* Ni3CoO4 (Pm-3m): r2SCAN+U+rVV10 volume per atom 9.2 A^3/atom
* BaHg2Sn2 (P4/nmm): r2SCAN mass density 8.70 g/cm^3, energy relative to competing phases 24 meV per atom, cohesion energy 2.34 eV per atom, density of states at the Fermi energy 0.35 per eV per atom
* titanium manganese arsenide TiMnAs (No. 129): r2SCAN volume per atom 14.4 A^3/atom
* nickel titanium sulfide NiTi2S4 (No. 12), double counting: fixed, kelvin: 600: PBEsol+DMFT at 600 K with a fixed double counting, paramagnetic gap in the paramagnetic DMFT spectral function 0.0 eV, DMFT mass enhancement 1.7, γ per formula unit (DMFT) 7.4 mJ/(mol K²), largest screened local moment along one axis from paramagnetic DMFT 0.3 μB, largest single-axis instantaneous local moment from dynamical mean-field theory 1.51 μB